DFT results

compound  symmetry  method  valence-band separation E_v1 − E_v2 [eV]
RbNaTl2I4  P2/m, No. 10  r2SCAN+rVV10  0.43
K3SmSi2O7  P63/mcm, No. 193  r2SCAN  0.00